Calculated properties

formula & symmetry & system & theory & remark & result \\
\hline
zinc-blende GaP & F-43m & Os at the Ga position, net spin moment: 2 μB for charge -1, 3 μB for charge -2 & DD-r2SCAN & the spin is unsure & mass-weighted displacement ΔQ between the charge states (-1/-2) 1.81 amu^½ Å; largest displacement of an atom between the charge states (-1/-2) 0.09 Å \\
α-Al2O3 & R-3c & C on Al's site next to a vacancy of O, net spin 1 μB at charge +2 and 0 μB at charge +1 & HISS & one charge is never the lowest (negative U); a lower electronic state was found; such values missed their lab check & relaxation energy (charge +2, from the geometry of charge +1) 2.74 eV; relaxation energy (charge +1, from the geometry of charge +2) 3.50 eV \\
Hf(MeCp)2Me(OMe) adsorbed on amorphous SiO2 with 4.1 Si-CH3 per nm² & - & molecularly adsorbed at 0.69 per nm² & ωB97M-V//r2SCAN+rVV10 & not checked against measurements; one small patch, and a learned potential made the glass & adsorption energy (negative if bound) -0.92 eV \\
wurtzite GaN & - & P at the N position complexed with a Ga self-interstitial, μ_tot(q = +3) = 0 μB, μ_tot(q = +2) = 1 μB, q = +3 in a metastable atomic configuration & r²SCAN & one charge is never the lowest (negative U); from an extrapolated curve; such barriers missed their lab check, and real ones can be far lower & classical capture barrier from the configuration-coordinate curves (electron capture at charge +3) 0.16 eV \\
amorphous HfO2 surface bearing 6.7 OH per square nanometre & - & etch step *Hf + *OH + HCl(g) → *Hf-Cl + H2O(g) (HCl turning OH into H2O), in-plane supercell area: 1.19 nm2 & transition-state theory on r2SCAN+rVV10 & not checked against measurements; a barrierless path may exist; a higher saddle may lie on the way; a lower path may exist; one patch of a glass that a learned potential made; the products lie above the transition state; the saddle covers only a later part of the step & log10 of the rate of crossing the barrier in s⁻¹ (from the gas at 1 Torr, per free site, 600 °C) 4.4; log10 of the rate constant of crossing the barrier in s⁻¹ (from the start of the path, 25 °C) 11.2; log10 of the rate constant of crossing the barrier in s⁻¹ (from the start of the path, 250 °C) 11.6; log10 of the rate constant of crossing the barrier in s⁻¹ (from the start of the path, 600 °C) 11.8 \\
Al–N bond cleavage in Al(OH)F(H2O)-NHAl(OH)2(H2O) (a cluster model of AlN) by HF together with H3O⁺ in aqueous solution & - & pathway with the new ligand coordinating to the metal first, 3 additional explicit waters, preformed etchant complex at 1 mol/L & ωB97M-V/SMD//B3LYP-D4 & this method missed its lab check; includes the metal's uptake of water; the metal may hold too few waters; forms with a further bridge, which can be much lower, were left out & Gibbs energy of the reactant complex relative to the separated reactants (25 °C) -64.4 kJ/mol; Gibbs energy of the first transition state relative to the separated reactants (Al-F forms, 25 °C) -57.7 kJ/mol; Gibbs energy of the intermediate relative to the separated reactants (with the bond whole and a new group other than water on the metal, 25 °C) -88.6 kJ/mol; Gibbs energy of the second transition state relative to the separated reactants (Al-N breaks, 25 °C) -35.4 kJ/mol; Gibbs energy of the product complex relative to the separated reactants (25 °C) -155.2 kJ/mol \\
hexagonal wurtzite GaN with 4.17% anion-site As doping & - & Ga48N46As2 supercell, zero stress, monodomain & r2SCAN+rVV10 & not checked against measurements & elastic constant C11 345 GPa; elastic constant C12 130 GPa; elastic constant C13 93 GPa; elastic constant C33 384 GPa; elastic constant C44 92 GPa \\
the gas-phase protolysis Ga(CH3)3 + (CH3)3CNH2 → Ga((CH3)3CNH)(CH3)2 + CH4 & - & - & transition-state theory with Eckart tunneling on ωB97M-V//ωB97X-D3(BJ) & this method missed its lab check on rates & log10 of the rate constant in cm³ molecule⁻¹ s⁻¹ (100 °C, high-pressure limit) -23.5; log10 of the rate constant in cm³ molecule⁻¹ s⁻¹ (200 °C, high-pressure limit) -21.9; log10 of the rate constant in cm³ molecule⁻¹ s⁻¹ (300 °C, high-pressure limit) -20.7; log10 of the rate constant in cm³ molecule⁻¹ s⁻¹ (400 °C, high-pressure limit) -19.8 \\
pseudomorphic Al0.25Ga0.75N/GaN(0001) & - & Ga atom (bonded to 1 H at 1.84 Å and 4 N at 1.97 to 2.04 Å; bonded to the added H; 4.2 Å into the Al0.25Ga0.75N from the interface at the Ga face (0001) of GaN) at interstitial H (charge -1; 4.8 Å into the Al0.25Ga0.75N from the interface at the Ga face (0001) of GaN) in a stack & HSE06 ΔSCF & atoms' shifts narrowly missed their lab check; one small model of the interface; the alloy is an ordered stand-in; includes this model's interface dipole & core-level Ga 2p binding-energy shift (relative to the mean line inside the GaN without the defect) -0.59 eV \\
bixbyite In2O3 & Ia-3 & Zr at the In position complexed with interstitial F, charge +1, spin 1/2, on the In site with 6 O at a mean 2.19 Å, about C1 symmetry, nucleus: In with 6 O at 2.09 to 2.23 Å, 2.13 Å from the atom with the most spin & HSE06 & a lower, rearranged state exists; the isotropic part lacks core polarization & isotropic ¹¹⁵In hyperfine coupling a -95.7 MHz; axial ¹¹⁵In hyperfine coupling b (A∥ = a + 2b) -2.15 MHz \\
a Si vacancy near the interface of Al2O3 on Si(001) & - & 0.2 Å into the Si from interface 1, the upper (001) face of Si against Al2O3, at a site bonded to 2 O + 2 Si & HSE06 & one site in one model; one charge is only metastable; includes a wider rearrangement of the stack; the carrier is trapped on other atoms nearby; its rebonding leaves an atom further out short of a bond; this method missed its lab check; includes rebonding & mass-weighted displacement ΔQ between the charge states (0/-2) 14.8 amu^½ Å \\
gaseous La(NCO)3 & - & name: tris(isocyanato)lanthanum & ωB97M-V without VV10//ωB97X-D3(BJ) & - & dipole moment 3.91 D \\
reaction Ru(PhEt)(chd)* → Ru(chd)* + PhEt* on Ru(10-15) precovered with 11.8 H per nm² & - & 1.69 nm² cell, PhEt: ethylbenzene, chd: 1,3-cyclohexadiene & r2SCAN+rVV10//rev-vdW-DF2 & the same calculation in rev-vdW-DF2 missed its lab check on clean surfaces' barriers; an adsorbate's ring lies on the surface, and has nearly left its metal; the barrier may be too high, as the path starts above the reactants' lowest state & activation barrier from the adsorbed reactant 0.56 eV \\
Si(100)-(2×1), with one OH and one H on each dimer, and every OH on the same side of the row & - & O atom (in a molecule with no bond to the surface; bonded to C; accepting 2 H bonds from O) of intact adsorbed benzaldehyde, coverage 0.85 per nm² & r2SCAN+rVV10 & the surface is metastable, as it has a lower form; at best metastable, as a reacted form is lower & bond length O-C 1.23 Å; shortest hydrogen-bond length from H to its acceptor (accepted from O) 1.78 Å; height above the adsorbate-free surface's top heavy atom 1.3 Å \\
ScCp2Cl adsorbed on Al/Sc-terminated Al3Sc(111) precovered with 15.3 Al per nm² & - & 2.03 nm² cell & RPBE//rev-vdW-DF2 & the same calculation in rev-vdW-DF2 missed its lab check on clean surfaces; the surface itself rearranges; the layer rearranges into a higher form than its reference, and a lower one may exist; it binds differently on the clean surface & change in adsorption energy from the clean surface (positive if weaker) -0.33 eV \\
the gas-phase dissociative ionization e⁻ + VCp(OH) → VCp⁺ + OH + 2 e⁻ & - & - & PBE0-D3(BJ)//ωB97X-D3(BJ) & not checked against measurements & thermochemical threshold energy at 0 K 10.93 eV \\